First-principles data

Calculations on the SiON wet-etch step in which H2F3⁻ cleaves the Si-O bond of the model cluster Si(NH2)3-OSiH3 in water (3 additional explicit H₂O, etchant at 1 mol L⁻¹, associative reaction path) with ωB97M-V/SMD//B3LYP-D4 (remark: this method missed its lab check) yield a Gibbs energy of the third intermediate relative to the separated reactants (adduct, 25 °C) of -53.0 kJ/mol, a Gibbs energy of the fourth transition state relative to the separated reactants (Si-O breaks and H transfer, 25 °C) of -6.2 kJ/mol and a Gibbs energy of the product complex relative to the separated reactants (25 °C) of -46.0 kJ/mol.